Within r2SCAN+rVV10, initially bare tetragonal SrTiO3(001), SrO-ended, after replacing 2.5 O per nm² by S (in-plane supercell area: 1.21 nm2) is found to have a VBM of the upper half of the slab vs. vacuum of -5.59 eV and an E_CBM − E_vac for the slab's top half of -3.41 eV.
Within r2SCAN meta-GGA, wz-Al₀.₆₇Sc₀.₃₃N:Mg,Si with 2.08% Mg and 2.08% Si as percentages of all cation sites (zero stress, single Al₃₀Sc₁₆SiMgN₄₈ SQS, monodomain state) (remark: not checked against measurements) is found to have a C11 of 309 GPa, a C12 of 145 GPa, a C13 of 130 GPa, a C33 of 212 GPa and a C44 of 101 GPa.
An O atom (bonded to 2 Zr at 1.98 to 2.03 Å with an angle of 139°; 5.3 Å from the defect's centre; 5.2 Å into the amorphous ZrO2 from the other interface) at an O vacancy (charge +1; spin moment 1 μB; 1.8 Å into the amorphous ZrO2 from the interface) in a stack of amorphous Al₂O₃ with an amorphous ZrO₂ overlayer was studied in r2SCAN ΔSCF on HSE06 geometries (remark: atoms' shifts narrowly missed their lab check; one small model of the interface; the mean of any spin-split line), where its O 1s BE shift (reference: mean peak position inside the amorphous ZrO₂, defect absent) equals -0.16 eV.
An O atom (bonded to 2 In and 2 Zn; 3.25 Å from the defect) at an O vacancy (charge 0; the missing O was bonded to 3 In and 1 Ga; nearest metals In at 1.5 Å, Ga at 1.8 Å, In at 2.3 Å, In at 2.4 Å and Zn at 3.0 Å) in a-InGaZnO (In:Ga:Zn = 3:1:2) was studied in HSE06 on r2SCAN geometries (remark: such values missed their lab check; a learned potential made the glass; it may ionize in a larger cell), where its C_Q(¹⁷O) equals 1.69 MHz.
Within r2SCAN+rVV10, bismuth on the cadmium site (Bi_Cd) in zinc-blende CdTe is found to have a d_NN(Bi–Te) at q = 0 of 2.98 Å and a displacement of Bi from the lattice site in charge state 0 of 0.96 Å.
Within HSE06 on r2SCAN geometries, Cd-doped GaSb (F-43m, 6.25% of Ga sites substituted, 1.1×10²¹ cm⁻³) (ordered doping with neutral centers, lattice parameters constrained to undoped r2SCAN+rVV10 values, excluding spin-orbit coupling) (remark: not checked against measurements) is found to have an E_VBM − E_F of 0.364 eV and a conduction band minimum relative to the Fermi level of 1.162 eV.
Within r2SCAN ΔSCF on r2SCAN+rVV10 geometries, a W atom (bonded to 5 Cl, and to 4 Co of the surface) of intact adsorbed WCl5 on bare Co(0001) (coverage 1.19 per nm²) (remark: not checked against measurements; about the mean of a spin-split line; may include a change of magnetic state; less sure for a transition metal in a compound) is found to have an E_B(W 4f7/2) + Φ(adsorbate-free surface) − E_B(W 4f7/2 of W bonded to 6 F in gas-phase WF₆) of -8.84 eV and a final-state (FS) term of the W 4f7/2 CLS (ref. W bound to 6 F in WF₆ gas, adsorbate-free surface WF added) of -4.77 eV.
Sn at the Σ3 (112)[11̄0] symmetric tilt grain boundary (coherent twin) in bcc W (on W sites, solute coverage 1.36 atoms/nm²) was studied in r2SCAN + Landauer transport (remark: this method missed its lab check on pure metals' clean boundaries; the functionals differ widely on the added resistance; may not be converged), where its change in specific resistance relative to the clean grain boundary equals 0.252 fΩ m², its specific resistance (resistance × area) equals 1.25 fΩ m², its average electron reflection coefficient equals 51.1 % and its area-normalised Landauer conductance, G/A equals 0.4099 ×10¹⁵ S/m².
nitrogen substituting for oxygen near the interface of amorphous HfO₂ on amorphous InGa₃Zn₂O₈ (d = 5.5 Å from interface 1 into a-HfO₂, local coordination 4 × Hf) was studied in HISS (remark: one site in one model; includes a wider rearrangement of the stack; the same calculation in HSE06 missed its lab check), where its E_t − E_v (+2/-1), a-InGa₃Zn₂O₈ equals 3.22 eV.
Within LAK on r2SCAN geometries, an O atom (bonded to 1 In and 3 Zn; 3.99 Å from the defect) at interstitial H (charge -1; as H on metal; nearest metals Zn at 1.6 Å, In at 1.9 Å, Zn at 2.1 Å, Zn at 2.6 Å and Zn at 3.2 Å) in In-Zn-O in the amorphous phase (In:Zn at. ratio 1:2) (remark: such values missed their lab check; a learned potential made the glass; usually not the lowest form at this charge) is found to have a C_Q(¹⁷O) of -1.98 MHz.
missing O atom near the interface of amorphous La₂O₃ with amorphous SiO₂ (within non-crystalline SiO₂, 6.0 Å from interface no. 1) was studied in r2SCAN meta-GGA (remark: one site in one model; shallow levels aren't counted), where its lowest-formation-energy charge state across the whole amorphous La₂O₃ band gap equals 0.00 e.
A C atom (bonded to H, 2 C and Ru; one of 4 alike) of intact adsorbed (2,4-dimethylpentadienyl)(ethylcyclopentadienyl)ruthenium on pristine molybdenum (110) substrate (coverage = 0.89/nm2) was studied in r2SCAN ΔSCF on r2SCAN+rVV10 geometries (remark: not checked against measurements; partly dissociated, with a bond stretched by over 18%; a charge-transfer final state, so the main line may lie higher), where its core-level C 1s binding-energy shift (relative to C bonded to H, 2 C and Ru in gaseous Ru(EtCp)(dmpd), a mean over 4 such atoms, after adding the adsorbate-free surface's work function) equals -0.55 eV and its final-state (screening) part of the C 1s shift (relative to C bonded to H, 2 C and Ru in gaseous Ru(EtCp)(dmpd), a mean over 4 such atoms, after adding the adsorbate-free surface's work function) equals -2.05 eV.